ScIn₃S₆ (R3̄) was studied in r²SCAN+rVV10, where its density equals 4.44 g/cm³, its energy above competing phases equals 20 meV/atom and its cohesive energy equals 4.17 eV/atom. Within r²SCAN+rVV10, AgPt₂Se₄ (P2/m) is found to have a density of 8.79 g/cm³, an energy above competing phases of 32 meV/atom and a cohesive energy of 4.09 eV/atom. K₃Ta(O₂)₄ (I4̄2m) was studied in r²SCAN, where its density equals 3.93 g/cm³, its energy above competing phases equals 123 meV/atom and its cohesive energy equals 4.34 eV/atom. Within HSE, Cu₂InS₃ (Fdd2) is found to have a density of 4.66 g/cm³ and an energy above competing phases of 58 meV/atom. DyCu7Al5 (Imm2) was studied in r²SCAN, where its density equals 6.67 g/cm³, its energy above competing phases equals 99 meV/atom and its states at Fermi level equals 0.33 per eV per atom. Within r²SCAN, WRh₇ (Fm3̄m) is found to have a density of 13.49 g/cm³, an energy above competing phases of 54 meV/atom, a cohesive energy of 5.87 eV/atom and a states at Fermi level of 0.87 per eV per atom. Within r²SCAN, monoclinic Ag₃VO₄ is found to have a density of 6.30 g/cm³, an energy above competing phases of -49 meV/atom and a cohesive energy of 4.33 eV/atom. WMn₈Ni₉Al₁₈ (C2/m) was studied in r²SCAN, where its density equals 5.88 g/cm³, its energy above competing phases equals 29 meV/atom, its cohesive energy equals 4.37 eV/atom and its states at Fermi level equals 0.41 per eV per atom. Within r²SCAN, MgGa2SnAs4 (I-42m) is found to have a density of 4.81 g/cm³, an energy above competing phases of 23 meV/atom and a cohesive energy of 3.18 eV/atom. CaY₂Te₄ (P2/m) was studied in r²SCAN+rVV10, where its density equals 5.04 g/cm³, its energy above competing phases equals 13 meV/atom and its cohesive energy equals 4.72 eV/atom. LaPd₂Ga₃ (P6/mmm) was studied in r²SCAN, where its density equals 8.47 g/cm³, its energy above competing phases equals 20 meV/atom, its cohesive energy equals 4.24 eV/atom and its states at Fermi level equals 0.38 per eV per atom. Within r²SCAN, ScOsP (P6̄2m) is found to have a density of 9.86 g/cm³, a cohesive energy of 6.27 eV/atom and a states at Fermi level of 0.31 per eV per atom. Within r²SCAN+rVV10, Cd₂AuGaSe₂S₂ (Cm) is found to have a density of 6.17 g/cm³, an energy above competing phases of 146 meV/atom and a cohesive energy of 3.14 eV/atom. Within r²SCAN+rVV10, Pd3Bi2S2 (I213) is found to have a density of 9.20 g/cm³, an energy above competing phases of 1 meV/atom, a cohesive energy of 3.91 eV/atom and a states at Fermi level of 0.21 per eV per atom. Within r²SCAN, TbRh₂Sn (I4/mmm) is found to have a density of 11.10 g/cm³, an energy above competing phases of -1 meV/atom and a states at Fermi level of 0.35 per eV per atom. Within r²SCAN+rVV10, ZnInGaTe4 (I-4) is found to have a density of 5.67 g/cm³, an energy above competing phases of 1 meV/atom and a cohesive energy of 2.92 eV/atom.